First-principles data

formula  space group  theory  formation enthalpy [eV per atom]
rhombohedral lead mercury telluride (PbHgTe2)  R-3m  PET-OMAD-S (machine-learned potential)  -0.19
trigonal strontium aluminum tin hydride (SrAlSnH)  P3m1  GGA-PBEsol  -0.49
trigonal Ga2BAs3  P3m1  r²SCAN  -0.15
trigonal MoNbCN  P3m1  PET-MAD-S 1.6 (machine-learned potential)  -0.50